According to r²SCAN+rVV10, a-Si$_{0.79}$N$_{0.11}$H$_{0.1}$ (density 2.283 g/cm³) (remark: a learned potential made the glass) has a specific heat capacity in the harmonic approximation at 100 K of 0.285 J g⁻¹ K⁻¹, a specific heat capacity in the harmonic approximation at 150 K of 0.455 J g⁻¹ K⁻¹, a specific heat capacity in the harmonic approximation at 200 K of 0.588 J g⁻¹ K⁻¹, a specific heat capacity in the harmonic approximation at 250 K of 0.685 J g⁻¹ K⁻¹, a specific heat capacity in the harmonic approximation at 300 K of 0.755 J g⁻¹ K⁻¹ and a specific heat capacity in the harmonic approximation at 400 K of 0.846 J g⁻¹ K⁻¹.
At the r²SCAN+rVV10 level, a-Si$_{0.89}$Al$_{0.11}$O$_{0.2}$N$_{1.16}$ (remark: a learned potential made the glass) shows a specific heat capacity in the harmonic approximation at 500 K of 0.960 J g⁻¹ K⁻¹ and a specific heat capacity in the harmonic approximation at 600 K of 1.03 J g⁻¹ K⁻¹.
According to r²SCAN+rVV10, a-TiO$_{2}$-Nb$_{2}$O$_{5}$-Bi$_{2}$O$_{3}$ (16.9 mol% Nb$_{2}$O$_{5}$ and 13 mol% Bi$_{2}$O$_{3}$, balance TiO$_{2}$) (remark: a learned potential made the glass) has a specific heat capacity in the harmonic approximation at 500 K of 0.540 J g⁻¹ K⁻¹ and a specific heat capacity in the harmonic approximation at 600 K of 0.559 J g⁻¹ K⁻¹.
At the r²SCAN+rVV10 level, a-SiO$_{2}$-CaO-Al$_{2}$O$_{3}$ (40.9 mol% CaO and 17 mol% Al$_{2}$O$_{3}$, balance SiO$_{2}$) (remark: a learned potential made the glass) shows a specific heat capacity in the harmonic approximation at 500 K of 0.930 J g⁻¹ K⁻¹ and a specific heat capacity in the harmonic approximation at 600 K of 0.977 J g⁻¹ K⁻¹.